First-principles data

According to AM05, TlInBr3 in R3 has a calculated width of the largest electronic gap close to EF of 1.332 eV and a calculated energy of the lowest unoccupied state relative to the highest occupied state of 1.332 eV.

Experiment gives undoped CuInS2 (chalcopyrite, I-42d) a band gap of 1.53 eV (300 K). At the SOGGA11 level, As substituting for In in chalcopyrite CuInS2 in I-42d (1 in 8) shows a calculated width of the largest electronic gap close to EF of 0.265 eV and a calculated energy of the lowest unoccupied state relative to the highest occupied state of 0.265 eV.